[r2SCAN+rVV10] amorphous SiO2 surface bearing 4.1 OH groups per nm², MoO2Cl2 adsorbed on a full inhibitor layer of HCOOH (bound by HCOOH + OH* → CHO2* + H2O; 4.1 per nm²), less one molecule per cell,, A = 1.45 nm² per cell (remark: not checked against measurements; one patch of a glass that a learned potential made; the slab has a lower form): ΔE_ads for the molecularly adsorbed state (negative = stable) = -1.03 eV
[HSE06-D3(BJ)//r2SCAN+rVV10] pristine (101) facet of anatase TiO2, etch step *Ti + *OH + HF(g) → *Ti-F + H2O(g) (HF turning OH into H2O; once the site has reacted with 1 HF), surface area of 1.16 nm² per cell (remark: not checked against measurements): adsorption energy E_ads prior to reaction, with negative values for exothermic adsorption = -0.71 eV, ΔE (separated reactants → separated products) = -0.07 eV, final-state energy before desorption, relative to the separated reactants = -0.97 eV
[r2SCAN] Au1 Hf1 [P4/nmm], geometry optimized at the r²SCAN level: Sharvin conductance per unit area through the (001) plane = 0.365 ×10¹⁵ S/m², Sharvin conductance per unit area through the (100) plane = 0.573 ×10¹⁵ S/m², Sharvin conductance per unit area through the (110) plane = 0.545 ×10¹⁵ S/m², Sharvin conductance per unit area through the (101) plane = 0.545 ×10¹⁵ S/m², Sharvin conductance per unit area through the (111) plane = 0.525 ×10¹⁵ S/m²
[rev-vdW-DF2] the reaction CH3CH2CH2CH2* → CH3CH2CH2CH* + H* on Ru(0001) (remark: this method missed its lab check): intrinsic activation energy of the surface step, from the adsorbed reactant = 0.26 eV
[RPBE//rev-vdW-DF2] elementary step Mo(NH2)Br4* → Mo(NH)Br4* + H* on β-Mo2N(001) (Mo/N termination): intrinsic activation energy of the surface step, from the adsorbed reactant = 1.39 eV
[HSE06 on r2SCAN+rVV10 geometries] Sc-doped, O-deficient tetragonal Hf0.5Zr0.5O2 (P42/nmc) with Sc on 6.25% of cation sites and compensating vacancies on 1.56% of O sites, in-plane lattice fixed to the polar phase's (111) plane at -3% biaxial strain, most stable orientation of this phase, one Hf15Zr15Sc2O63 special quasirandom structure (remark: not checked against measurements; the tetragonal cell is distorted, and is tetragonal only on average): highest occupied energy level vs. that of the ferroelectric Pca2_1 film, aligned on the anions = -0.12 eV, lowest unoccupied level relative to that of the polar Pca21 film, aligned at the anions = 0.03 eV
[ωB97M-V//ωB97X-D3(BJ)] gas-phase dissociative ionization e⁻ + Al(acac) → Al + acac⁺ (rearranged) + 2 e⁻, acac: acetylacetonato (remark: not checked against measurements): 0 K thermochemical threshold energy = 13.50 eV
[harmonic transition-state theory on rev-vdW-DF2] CH3CH* + O* → CH3C* + OH* on W(110) (remark: this method missed its lab check on barriers): log10 of the forward rate coefficient in s⁻¹ per surface site at 200 °C, for unit coverages of the reactants = 1.6, log10 of the forward rate coefficient in s⁻¹ per surface site at 300 °C, for unit coverages of the reactants = 3.6, log10 of the forward rate coefficient in s⁻¹ per surface site at 400 °C, for unit coverages of the reactants = 5.1, log₁₀(k_−1/s⁻¹), reverse step, per site with θ = 1 for each reacting adsorbate, T = 300 °C = 5.8
[HISS] interstitial F in amorphous Ga2O3, at a site where it rests at charge -1 as a fluoride ion, with F bonded to Ga at 1.94 Å, Ga at 2.13 Å, Fermi level at the conduction band minimum, against ½F2 (remark: a learned potential made the glass; not checked against measurements; one site in one model): E_form, charge state -1 = -4.21 eV
[B3LYP-D4/C-PCM] the second transition state in the aqueous cleavage of the Ta-O bond of TaO(OH)2-OTaO(OH)2 (a cluster model of Ta2O5) by acetic acid, 3 further explicit waters, etchant at 1 mol/L, a path on which the metal first binds the new group; at this point: H transfer: r(Ta–O_leaving) = 2.100 Å, imaginary frequency (absolute value) = 920 1/cm
[PBEsol at r2SCAN's lattice] diamond cubic Si [Fd-3m], B on Si's site next to Pt on Si's site, charge 0, Cs but nearly C3v symmetry, local vibrational mode: the 2nd highest of 2: harmonic vibrational frequency (64-site supercell, single k-point) = 575 1/cm
[PBEsol ΔSCF on r2SCAN+rVV10 geometries] hydroxylated (0001) surface of α-Al2O3 with a bridging OH density of 15.3 nm⁻², C atom (in C13H17HfO; bonded to 3 H and C; C-C 1.50 Å) of the adsorbed product of the step O-H* + Hf(MeCp)2Me(OMe) → O-Hf(MeCp)2(OMe)* + CH4, adsorbed at a surface density of 0.73 × 10¹⁴ per cm² (remark: not checked against measurements; the product may have lower forms): core-level C 1s binding-energy shift (relative to C bonded to 3 H and C in gaseous Hf(MeCp)2Me(OMe)) = -1.22 eV
[harmonic transition-state theory on r2SCAN+rVV10//rev-vdW-DF2] the reaction Zn(C2H5)2* → Zn(C2H5)* + C2H5* on Mo(110) precovered with 14.3 Zn per nm², 1.12 nm² cell (remark: the same calculation in rev-vdW-DF2 missed its lab check on clean surfaces' barriers; may be too fast, as any rise to the separated fragments isn't counted): base-10 logarithm of the forward reaction rate constant in s⁻¹ at 200 °C = 10.6, base-10 logarithm of the forward reaction rate constant in s⁻¹ at 300 °C = 10.8, base-10 logarithm of the forward reaction rate constant in s⁻¹ at 400 °C = 11.0, log10 of the reaction probability per gas-surface collision at 300 °C = 0.0
[PBEsol] Ni1 Si2, open step along [11-2] on the (111) surface, fluorite phase, stoichiometric step one trilayer high, modelled on the unreconstructed (132) vicinal surface with 7.6 Å wide terraces capped by a full Si–Ni–Si trilayer, edge termination favoured by PBEsol at midpoint chemical potentials, minimum coordination 5 at Si: decrease in step formation energy per step period upon structural relaxation = 347 meV, number of extra broken bonds per step period relative to the terraces (2.80 Å cutoff) = 4, unit cell length along the step edge = 6.60 Å, step height = 3.11 Å
[DLPNO-CCSD(T)/CBS//B3LYP-D4 plus ωB97M-V/SMD solvation] the aqueous cleavage of the Ge-Si bond of Ge(SiH3)(OH)2-SiH3 (a cluster model of SiGe) by HF2⁻, 1 further explicit water, etchant at 1 mol/L, associative path (remark: this method missed its lab check; rough, as its top isn't a saddle; with so few waters the separated reactants lie too high, so the etchant seems too reactive; ωB97M-V's barriers for Ge and SiGe are far above those from measured etch rates): Gibbs energy of activation at 25 °C taken as the largest increase from the reactants or any preceding minimum = 139.7 kJ mol⁻¹, log10 of the Eyring rate constant per bond (s⁻¹) at 25 °C and 1 M etchant = -11.7
[r2SCAN+rVV10] initially clean Ir(111) after adsorption of 5.2 Cl atoms per nm², removal of one surface atom as Ir(g), surface area of 0.76 nm² per cell (remark: not checked against measurements; an upper bound): ΔE_rem (minimum over sites found, any ligands supplied by the surface) = 8.13 eV
[HSE06 + transition-state theory with a kT/h prefactor] an O vacancy near the interface of amorphous SiO2 on amorphous InGaZnO4 (model 2), 2.1 Å into the amorphous InGaZnO4 from interface 2, total charge +1, reaction: H in the O vacancy → the vacancy + H on a nearby anion (remark: one path at one site in one model; an end point may not be fully relaxed; may include a change elsewhere in the stack; the end differs between HSE06 and r2SCAN; not checked against measurements): log10 of the ZPE-corrected reverse rate constant in s⁻¹ at 125 °C = -5.7, log10 of the ZPE-corrected reverse rate constant in s⁻¹ at 400 °C = 2.2
[r2SCAN + Boltzmann transport with a constant relaxation time] Ca1 Ge2 [P63mc], geometry optimized at the r²SCAN level (remark: this method missed its lab check on Hall coefficients for a constant mean free path; the mean Hall coefficient's sign depends on the scattering that is assumed): ordinary RH at 295 K (H ∥ a, low-field limit, negative if electron-like) = 50.9 ×10⁻¹⁰ m³/C, ordinary Hall coefficient R0 in the low-field limit (T = 295 K, H ∥ c, negative for electrons) = 5.83 ×10⁻¹⁰ m³/C, ordinary RH at 295 K (low-field limit, directional average, negative if electron-like) = 35.9 ×10⁻¹⁰ m³/C
[r2SCAN] 4H-SiC, Si interstitial, 4H polytype, charge -2, C1 symmetry, local vibrational mode: the 4th highest of 4 found about its light atoms, mostly of atoms other than the defect's Si, in a phonon gap (remark: further local modes may be missing): squared amplitude of the normalized mass-weighted eigenvector on a C atom close to the defect = 0.31, fraction of the mode's kinetic energy on a C atom 1.89 Å from the defect's Si atom = 0.18, fraction of the mode's kinetic energy on a C atom 1.82 Å from the defect's Si atom = 0.06, proportion of the vibrational mode's kinetic energy localised on the silicon of the defect = 0.05, fraction of the mode's kinetic energy on one Si atom 2.36 Å from the defect Si atom = 0.04
[HSE06 on r2SCAN+rVV10 geometries] polar orthorhombic (Pca21) HfO2 with Al on 12.5% of the cation sites, Ce on 6.25% of the cation sites and compensating vacancies on 3.12% of the O sites, stress-free, one quasi-random Hf26Al4Ce2O62 cell, lowest unconstrained path found for polarization reversal in 32 formula units (remark: not checked against measurements; the path passes a structure below both polar states): ΔEsw (switching barrier) = 4.4 meV per formula unit
[r2SCAN] monoclinic HfO2, As-on-O substitution, threefold-coordinated O site, charge state -1, As displaced off-site on relaxation: As displacement from the ideal lattice site = 0.89 Å
[ωB97M-V//ωB97X-D3(BJ)] unimolecular decomposition of GaCl2(NSi2H6)(g) to GaCl(NSi2H6)(g) and Cl(g) (remark: not checked against measurements): dissociation energy at 0 K = 4.27 eV
[CCSD(T)//ωB97X-D3(BJ)] gas-phase dissociation Hdmpd → (CH3)2CCHCCH2 + CH3, parent molecule: 2,4-dimethyl-1,3-pentadiene (remark: not checked against measurements): dissociation energy at 0 K = 3.74 eV
[PBE0-D3(BJ)//ωB97X-D3(BJ)] the gas-phase dissociation AlFBr → AlBr + F (remark: not checked against measurements): dissociation energy at 0 K = 4.62 eV